Simulation summary

We ran r2SCAN+rVV10 on MoOF4 adsorbed on a full inhibitor layer of acetic acid (bound by AcOH + NH2* → C2H3O2* + NH3; 4.3 per nm²), less one molecule per cell, on a-Si3N4 with an areal density of 4.3 per nm² for NH2 and 4.3 per nm² for NH (1.16 nm² periodic slab model) (remark: one patch of a glass that a learned potential made; the slab has a lower form) and found that its d(F_ads–H_surf), shortest is 2.03 Å, its closest Mo···O contact, Mo of the molecule to O of an inhibitor is 2.27 Å, its precursor Mo height relative to the top of the undisturbed layer (highest heavy atom) is 0.3 Å and its total Bader charge of the adsorbed molecule is -0.10 e.

We ran r2SCAN+rVV10 on HfCl4 adsorbed on a full inhibitor layer of pentanenitrile (bound by BuCN → C5H8N* + ½ H2; 2.5 per nm²), less one molecule per cell, on bare Ru(0001) (1.57 nm² cell) (remark: not checked against measurements) and found that its ΔE_ads for the molecularly adsorbed state (negative = stable) is -3.60 eV.

When perovskite SrTiO3 with 1 Sr replaced by La and 1 Ti by Al in a supercell of 4 formula units (lowest arrangement found, (001) film clamped to the lattice of LaNiO3, space group P2, pseudocubic axes a ≤ b, single domain at 0 K and fixed strain) is calculated with DFT (PBEsol) (remark: the same calculation in r2SCAN+rVV10 missed its lab check; for one orientation of the dopants; omits the quantum motion that keeps real SrTiO3 non-polar), the mean static dielectric constant ε0 is 90.6, the out-of-plane static dielectric constant is 84.9, the static k-value in the a direction is 66.8, the b-axis static dielectric constant is 120 and the c-axis static κ is 84.9.

When 1L-GeS in the SnS-type phase (at +1% biaxial strain, in a form with the polar displacement turned along the zigzag axis, on the polar form's lattice) is calculated with r2SCAN+rVV10 (remark: not checked against measurements), the energy referenced to the polar state is 879.80 meV per 4-atom cell.

When NO surface species on a Mo5Si3(110) slab with silicon termination is calculated with rev-vdW-DF2 (remark: this method missed its lab check on binding energies), the free energy of adsorption with harmonic vibrational contributions at 200 °C and 10 Pa is -1.55 eV, the free energy of adsorption with harmonic vibrational contributions at 300 °C and 10 Pa is -1.29 eV and the free energy of adsorption with harmonic vibrational contributions at 400 °C and 10 Pa is -1.03 eV.

We ran rev-vdW-DF2//r2SCAN+rVV10 on SiH(NMe2)3 adsorbed on fluorinated monoclinic HfO2(001), with 7.6 bridging F per nm² (undissociated, 0.95 molecules/nm²) (remark: not checked against measurements; partly dissociated, with a bond stretched by over 18%; one of several forms of this termination; the surface is metastable, as it has a lower form) and found that its adsorption energy (negative if bound) is -1.34 eV.

We ran r2SCAN meta-GGA on the Ti-H pair (Ti on Cu's site and interstitial H) in Cu in Fm-3m (108-site supercell, 3.15 Å apart, sharing 3 host neighbours, H beside 6 Cu) and found that its change in relaxation volume upon pair formation is 0.0 Å^3, its largest shift in position of any host atom is 0.06 Å, its partial charge on titanium from Bader analysis is 1.38 e, its shortest Ti-Cu interatomic distance is 2.54 Å, its offset Δr(Ti) from the lattice site is 0.05 Å and its partial charge on hydrogen from Bader analysis is -0.27 e.

We ran r2SCAN meta-GGA on a free-standing 0.62 nm thick (111) film of NiSi2 in Fm-3m (6 atomic layers, both faces Si-terminated and cut 0.78 Å above the next Ni layer, with 8 N atoms/nm² adsorbed in an ordered layer on the top face, 300 K, current along [10-1]) (remark: not checked against measurements; the adsorbed layer is unstable against desorbing as molecules) and found that its G_ball/W is 3.39 G₀/nm, its ballistic electrical conductance divided by cross-section area is 0.422 ×10¹⁵ S/m², its area-normalized ballistic conductance relative to bulk is 0.766 and its σ/σ_bulk (same constant τ) is 0.481.

We ran r2SCAN+rVV10 on one Kr atom in amorphous SiO2 with one OH group to six Si (modelled as Si36O75H6) (at one cell's lowest site, centred 3.26 Å from the nearest atom of the undisturbed glass, closest contact Kr to O 3.29 Å, at rest) (remark: the glass is a bond-switching model) and found that its largest harmonic wavenumber of the guest species with the host immobilized is 50 cm^-1, its guest harm. vib. freq. (2nd highest, glass fixed) is 50 cm^-1 and its 3rd highest harmonic frequency from the guest-only partial Hessian is 30 cm^-1.

We ran r2SCAN meta-GGA on an O atom (bonded to 2 In and 2 Ga; 2.83 Å from the defect) at an O vacancy (charge 0; the missing O was bonded to 1 In and 2 Ga; nearest metals In at 1.5 Å, Ga at 1.8 Å, Ga at 2.5 Å, Ga at 3.4 Å and Ga at 3.7 Å) in amorphous In-Ga-O with In:Ga = 1:5 (remark: such values missed their lab check; a learned potential made the glass) and found that its ¹⁷O quadrupole coupling C_Q (eQV_zz/h) is -2.78 MHz and its quadrupolar asymmetry is 0.07.

We ran HSE06 on r2SCAN geometries on an O atom (bonded to 3 In; to 3 In and 1 Zn without the defect; 2.49 Å from the defect) at an O vacancy (charge +2; the missing O was bonded to 2 In and 1 Ga; nearest metals Ga at 1.9 Å, In at 2.2 Å, In at 2.2 Å, In at 3.4 Å and In at 3.8 Å) in amorphous oxide with a metal composition of In:Ga:Zn = 3:1:1 (remark: such values missed their lab check; a learned potential made the glass; includes a lasting rearrangement of the glass) and found that its ¹⁷O quadrupole coupling C_Q (eQV_zz/h) is -3.12 MHz.

When the mean line of the regular O atoms inside the amorphous HfO2 in a stack of (001)Si/HfO2 structure is calculated with r2SCAN ΔSCF on HSE06 geometries (remark: one small model of the interface), the O 1s peak position in binding energy (zero at the Si VBM, one-point experimental calibration) is 530.26 eV.

We ran rev-vdW-DF2 on a layer of N adatoms on NiSi(010) with Ni/Si termination (lattice constants b < a < c) (periodic surface cell of 1.16 square nanometres) (remark: not checked against measurements) and found that its E_f per adsorbate at 0.9 nm⁻² (average, referenced to N2(g)) is -1.04 eV, its E_f per adsorbate at 3.5 nm⁻² (average, referenced to N2(g)) is -1.05 eV, its E_f per adsorbate at 5.2 nm⁻² (average, referenced to N2(g)) is -1.02 eV and its E_f per adsorbate at 6.9 nm⁻² (average, referenced to N2(g)) is -1.02 eV.

We ran r2SCAN with spin–orbit coupling on LaNiSi2 in Cmcm (geometry optimized at the r²SCAN level, axis convention c < a < b) and found that its a-axis ρ₀λ figure of merit in the constant-mean-free-path approximation is 14.6 ×10⁻¹⁶ Ω m², its b-axis ρ₀λ figure of merit in the constant-mean-free-path approximation is 24.7 ×10⁻¹⁶ Ω m², its product of bulk resistivity and electron mean free path for current along c, with constant mean free path is 11.7 ×10⁻¹⁶ Ω m² and its ρλ (constant λ, from direction-averaged σ) is 15.4 ×10⁻¹⁶ Ω m².

When gaseous [Mo(OH)5]2 is calculated with PBE0-D3(BJ) (remark: a ground state's spin is unsure), the ΔE(BS singlet − triplet) is 0.0 kJ/mol.

We ran r2SCAN on HSE06 geometries on Mg on Si's site in α-quartz SiO2 in P3221 (charge -1, spin 1/2, about C1 symmetry, nucleus: O with 1 Si at 1.57 Å and 1 Mg at 1.88 Å, 2.76 Å from the atom with the most spin) (remark: HSE06, which gave the structure, may spread the hole too far) and found that its ¹⁷O quadrupole coupling constant is 3.39 MHz and its Voronoi spin population of the atom is 0.216 electrons.

We ran r2SCAN+rVV10 on a short-circuited metal-ferroelectric-metal capacitor with (001)-oriented Pca21 Hf0.5Zr0.5O2 and CoAl(110) electrodes (8 cation planes thick, ordered alloy, CsCl-type CoAl strained to fit the film, abrupt single-domain model, polarization counted from cubic fluorite, polarized from bottom to top, with one O moved from the film's outermost layer into the electrode at the bottom interface, one per 79 Å², neutral cell) (remark: not checked against measurements; the electrode is strained by up to 6.9%; an unfinished lab check has two electrodes in the wrong order) and found that its total-energy change for uptake of that oxygen atom by the electrode is 3.34 eV.

We ran ωB97X-D3(BJ) on gaseous 4-MeOC6H4NH2 (name: 4-methoxyaniline) and found that its shortest carbon–oxygen bond length is 1.372 Å and its length of the longest C–O bond is 1.412 Å.

We ran ωB97M-V//ωB97X-D3(BJ) on the gas-phase dissociative electron attachment e⁻ + BH(NHMe)2 → B(NHMe)2⁻ + H (remark: not checked against measurements) and found that its thermodynamic threshold energy at 0 K is 4.48 eV.

We ran r2SCAN+rVV10 on one CH4 molecule in Si44N62H26 supercell representing amorphous SiN:H with 20 at% H (at the limiting constriction of one model cell, a ring with 9 Si and 9 N, centered 1.72 Å from the closest atom of the gas-free glass, tightest contact H–H at 1.74 Å) (remark: the glass is a bond-switching model) and found that its jump length across the barrier is 5.0 Å, its maximum displacement of any glass atom between the initial and final states of the hop is 0.9 Å, its energy barrier for that single jump from its higher-energy side at coarser settings is 0.48 eV and its Em of that single hop from its lower-energy site (coarser settings) is 2.12 eV.

We ran r2SCAN+rVV10 on the reaction Sn(OCH3)2* + CH3OH(g) → Sn(OCH3)3* + H* (on O) at a top Sn atom (originally bonded to 5 O) on clean SnO2(110) (rutile) (in-plane supercell area: 1.29 nm2) (remark: not checked against measurements; a state may be metastable; sensitive to the slab's thickness) and found that its ΔE of ligand uptake is -0.86 eV.

When 3C-SiC:Te (F-43m, 0.926% of Si sites, [Te] = 4.5×10²⁰ cm⁻³) (neutral dopants arranged periodically, fixed undoped r2SCAN cell, without spin-orbit interaction) is calculated with r2SCAN meta-GGA (remark: the same calculation in HSE06 missed its lab check), the m*e,opt of the undoped host in the RBA at matched carrier density is 0.350 mₑ and the unscreened plasma frequency ħω_p (rigid-band model of the undoped host, same electron density) is 1.88 eV.

We ran HSE06 hybrid DFT on a substitutional Zr impurity at the B site in zinc-blende BAs (remark: less sure for a partly filled d or f shell; this method missed its lab check) and found that its ε(+/0) − Ev is 1.29 eV and its Ec − ε(+/0) is 0.54 eV.

When the AlBr + O⁺ + 2e⁻ channel in the electron ionization of gas-phase AlOBr is calculated with CCSD(T)//ωB97X-D3(BJ) (remark: not checked against measurements), the thermodynamic threshold energy at 0 K is 17.88 eV.

When substitutional As at a site 3.1 Å below the W(100) surface is calculated with BEEF-vdW on rescaled rev-vdW-DF2 geometries (remark: the same calculation in rev-vdW-DF2 missed its lab check on pure metals), the reaction energy of As-for-W substitution by AsH3 gas, with 3/2 H2(g) and solid W as by-products is 0.95 eV and the segregation energy ΔE_seg referenced to a like site 4.6 Å beneath the surface (negative values favour this site) is -0.55 eV.

When a vacancy of As next to a vacancy of Ga in CuAu-I ordered InGaAs2 in P-4m2 (an ordered alloy, in its lowest form at each charge) is calculated with HSE06 hybrid DFT (remark: a charge isn't stable at this strain; not checked against measurements), the ε(0/-2) − E_VBM at ΔV/V = +1.5% (hydrostatic) is 0.536 eV and the ε(0/-2) − E_VBM at +2% biaxial (001) strain is 0.651 eV.

When the gas-phase reaction Al(CH3)2F → Al(CH3)F + CH3 is calculated with a collision-limit estimate on CCSD(T)//PBE0-D3(BJ) with Lindemann falloff (remark: not checked against measurements), the log10 of the upper limit to the rate constant in s⁻¹ at 300 °C in 100 Pa of N2 is -13.7.

We ran rev-vdW-DF2 on MoCl5 adsorbed on C2H5-precovered Mo(110) with 3.6 C2H5 per nm² (periodic surface cell of 1.12 square nanometres) (remark: this method missed its lab check on clean surfaces; the layer rearranges into a higher form than its reference, and a lower one may exist; it may split as it lands; an adsorbed state may be short-lived) and found that its adsorption energy difference from the bare surface (positive if weaker) is 0.54 eV.

When a pair made of H in an interstitial position and a substitutional Al impurity at the Y site in C-type Y2O3 (ground-state configuration in each charge state) is calculated with DD-r2SCAN (remark: the pair may not be bound; not checked against measurements), the charge-state -1 relaxation volume, Fermi level pinned to the valence band edge is -12.0 Å^3, the trace of the relaxation volume tensor for q = -1, EF at the CBM is -16.7 Å^3, the lowest (most negative or least positive) strain derivative of the formation energy among defect orientations, (001) biaxial tension, charge state -1, Fermi level at the valence band maximum is 92 meV/%, the largest (most positive) strain derivative of the formation energy among defect orientations, (001) biaxial tension, charge state -1, Fermi level at the valence band maximum is 133 meV/%, the strain sensitivity of the defect formation energy under [110] uniaxial tensile stress, signed minimum over orientations (q = -1, Fermi level at VBM) is 24 meV/% and the upper limit over orientations of the formation energy vs. tensile strain slope, uniaxial stress along [110], charge -1, Fermi energy at the valence band edge is 83 meV/%.

We ran CCSD(T)//ωB97X-D3(BJ) on TeO⁺ formation from gas-phase TeOCl (e⁻ + TeOCl → TeO⁺ + Cl + 2e⁻) (remark: not checked against measurements) and found that its thermodynamic threshold energy at 0 K is 11.66 eV.

When the gas-phase ion-pair formation e⁻ + Sn(O)H → SnO⁺ + H⁻ + e⁻ is calculated with ωB97M-V//ωB97X-D3(BJ) (remark: not checked against measurements), the thermodynamic threshold energy at 0 K is 9.51 eV.

When a surface Zn atom (bonded to 3 O, and to N of the adsorbate; 1.5 Å below the adsorbate-free surface's top heavy atom) beside intact adsorbed trisilylamine on bare a-InGaZnO4 surface (coverage 0.86 × 10¹⁴ cm⁻²) is calculated with r2SCAN+rVV10 (remark: one small patch, and a learned potential made the glass; at best metastable, as a reacted form is lower), the min. Zn-O bond distance is 1.96 Å, the largest bond length d(Zn–O) is 2.03 Å and the d(Zn–N_ads) is 2.05 Å.